Compound; Space group; System; Theory; Result
α-Al2O3; R-3c; C on O's site next to Mg on Al's site, charge -1, spin 1, about C1 symmetry; PBEsol on HSE06 geometries; "total aluminum spin population 0.14 electrons; total carbon spin population 1.40 electrons; total magnesium spin population 0.06 electrons; total oxygen spin population 0.40 electrons"
wurtzite aluminum nitride; -; Co-for-Al substitution (Co_Al), q = 0, S = 2, approx. Cs point group; hybrid DFT (HSE06); "total aluminum spin population 0.10 electrons; total cobalt spin population 3.04 electrons; total nitrogen spin population 0.86 electrons"